Calculated properties

When a neutral vacancy on the boron sublattice (V_B) in rhombohedral InAl2BAs4 (R3m) (32-atom cell) is calculated with HSE06, the calculated energy of the lowest unoccupied state relative to the highest occupied state is 0.000 eV.

When palladium substituting for vanadium (Pd_V) in orthorhombic tantalum vanadium oxide TaVO5 (Pnma) (1 in 4) is calculated with GGA-PBEsol (remark: doubtful: the moment doesn't fit the electron count, so bands are partly filled on this k-mesh), the calculated energy of the lowest unoccupied state relative to the highest occupied state is 0.000 eV.

When platinum substituting for copper (Pt_Cu) (site 2 of 2) in kesterite-type Cu2ZnGeTe4 (1 in 8) is calculated with HSE06, the calculated energy of the lowest unoccupied state relative to the highest occupied state is 0.000 eV.

We ran HSE06+D3(BJ) on fluorine substituting for oxygen (F_O) in tetragonal MoOCl4 (I4) (1 in 4) (remark: doubtful: the cell's symmetry or starting geometry may have kept it from a lower structure) and found that its calculated energy of the lowest unoccupied state relative to the highest occupied state is 0.000 eV.

When copper substituting for tantalum (Cu_Ta) in tetragonal tantalum arsenide TaAs (I41md) (1 in 18) is calculated with GGA-PBEsol, the calculated energy of the lowest unoccupied state relative to the highest occupied state is 0.000 eV.

When I substituting for Br in H4CoO2Br2 (C2/m) (1 in 6) is calculated with TM, the calculated energy of the lowest unoccupied state relative to the highest occupied state is 1.327 eV.

We ran HSE06 on tantalum substituting for yttrium (Ta_Y) in 2H-YCuO2 (25% Ta) and found that its calculated energy of the lowest unoccupied state relative to the highest occupied state is 0.812 eV, its total spin moment per cell is 0.000 μB and its largest local magnetic moment (spin contribution) is 0.001 μB.

We ran rVV10 on monoclinic Bi3SbSe3Te3 (Cm) and found that its calculated energy of the lowest unoccupied state relative to the highest occupied state is 0.167 eV.

When triclinic Ba2Sr2Ge2AsSe7 (P1) (far pair) is calculated with GGA-PBEsol, the calculated energy of the lowest unoccupied state relative to the highest occupied state is 0.000 eV.

When monoclinic ordered SnSe1.5Te0.5 (Pm) is calculated with optB86b-vdW, the calculated energy of the lowest unoccupied state relative to the highest occupied state is 0.000 eV.

When arsenic substituting for sulfur (As_S) in orthorhombic rubidium potassium sulfide RbKS (Pnma) (1 in 8) is calculated with GGA-PBEsol, the calculated energy of the lowest unoccupied state relative to the highest occupied state is 0.092 eV.

When cobalt substituting for gallium (Co_Ga) in hexagonal GaTe (P63/mmc) (1 in 16) is calculated with LDA, the calculated energy of the lowest unoccupied state relative to the highest occupied state is 0.050 eV.

When a neutral In-on-Te antisite in In2TeS (Pmn21) (32-atom cell) is calculated with GGA-PBEsol, the calculated energy of the lowest unoccupied state relative to the highest occupied state is 0.000 eV.

We ran HSE06+D3(BJ) on germanium substituting for tungsten (Ge_W) in 2H-WSe2 (P63/mmc) (1 in 18) and found that its calculated energy of the lowest unoccupied state relative to the highest occupied state is 0.455 eV, its total spin moment per cell is 2 μB and its largest local magnetic moment (spin contribution) is 0.204 μB.

When triclinic In3Al4As4Sb3 (P1) is calculated with vdW-DF3-opt1, the calculated energy of the lowest unoccupied state relative to the highest occupied state is 0.000 eV.

We ran HSE06 on a neutral vacancy on the gadolinium sublattice (V_Gd) in monoclinic GdH2O2Cl (P21/m) (24-atom cell) and found that its calculated energy of the lowest unoccupied state relative to the highest occupied state is 2.645 eV, its total spin moment per cell is 22 μB and its largest local magnetic moment (spin contribution) is 6.851 μB.

We ran HSE06+D3(BJ) on Bi substituting for Te in Pt3S4Te2 (C2/m) (1 in 6) and found that its calculated energy of the lowest unoccupied state relative to the highest occupied state is 0.000 eV.

We ran MS0 on a neutral vacancy on the gallium sublattice (V_Ga) (next to 1 In and 3 Se) in rhombohedral ordered In0.5Ga0.5Se0.5Te0.5 (R3m) (32-atom cell) and found that its calculated energy of the lowest unoccupied state relative to the highest occupied state is 0.000 eV.

We ran rSCAN on a neutral vacancy on the sulfur sublattice (V_S) in trigonal ordered MoS0.5SeTe0.5 (P3m1) (24-atom cell) and found that its calculated energy of the lowest unoccupied state relative to the highest occupied state is 0.000 eV.

When Br substituting for Si in diamond cubic Si (Fd-3m) (1 in 54) is calculated with GFN1-xTB (tight binding), the calculated energy of the lowest unoccupied state relative to the highest occupied state is 0.000 eV.

We ran rVV10 on a neutral vacancy on the antimony sublattice (V_Sb) (site 2 of 4) in monoclinic ordered Sn0.5Ge0.5Sb2Te4 (Pm) (28-atom cell) and found that its calculated energy of the lowest unoccupied state relative to the highest occupied state is 0.000 eV.

We ran HSE06 on In4N2PAs (Pmm2) and found that its calculated energy of the lowest unoccupied state relative to the highest occupied state is 0.000 eV.

We ran HSE06 on triclinic Mg2Hg3Zn2SbTe6 (P1) (far pair) and found that its calculated energy of the lowest unoccupied state relative to the highest occupied state is 0.000 eV.

When tungsten substituting for titanium (W_Ti) in tetragonal hafnium titanium indium nitride Hf2TiInN (P4/mmm) (1 in 6) is calculated with r2SCAN+SOC, the calculated energy of the lowest unoccupied state relative to the highest occupied state is 0.000 eV.

When Cd substituting for In in In6Ga2PtO8 (Fm-3m) (1 in 12) is calculated with HSE06 (remark: doubtful), the calculated energy of the lowest unoccupied state relative to the highest occupied state is 0.480 eV.

When a neutral vacancy on the magnesium sublattice (V_Mg) (site 1 of 3) in monoclinic magnesium indium tin oxide Mg3In2SnO8 (Cm) (28-atom cell) is calculated with r2SCAN+D3(BJ)-ATM, the calculated energy of the lowest unoccupied state relative to the highest occupied state is 0.441 eV.

We ran r²SCAN on P substituting for Se (site 4 of 4) in Pb5Sn2Se7 (C2/m) (1 in 14) and found that its calculated energy of the lowest unoccupied state relative to the highest occupied state is 0.000 eV.

We ran PBEsol0 on silver substituting for lead (Ag_Pb) in monoclinic lead titanium oxide PbTi3O7 (P21/m) (1 in 4) and found that its calculated energy of the lowest unoccupied state relative to the highest occupied state is 1.726 eV, its total spin moment per cell is 1 μB and its largest local magnetic moment (spin contribution) is 0.534 μB.

We ran CAM-B3LYP on Sn substituting for I (site 3 of 4) in KAuI4O12 (P1) (8.33% Sn) and found that its calculated energy of the lowest unoccupied state relative to the highest occupied state is 3.859 eV, its total spin moment per cell is 1 μB and its largest local magnetic moment (spin contribution) is 0.410 μB.

We ran HSE06 on a 2D slab of vanadium telluride VTe4 (remark: doubtful: the moment doesn't fit the electron count, so bands are partly filled on this k-mesh) and found that its calculated energy of the lowest unoccupied state relative to the highest occupied state is 0.000 eV and its largest local magnetic moment (spin contribution) is 2.084 μB.

We ran WC on arsenic substituting for tellurium (As_Te) (site 1 of 3) in monoclinic ordered Cd0.5Hg0.5S0.25Te0.75 (Cm) (16.7% As) and found that its calculated energy of the lowest unoccupied state relative to the highest occupied state is 0.000 eV.

When a neutral vacancy on the chromium sublattice (V_Cr) in hexagonal chromium nitride CrN2 (P-6m2) (36-atom cell) is calculated with r²SCAN, the calculated energy of the lowest unoccupied state relative to the highest occupied state is 0.000 eV.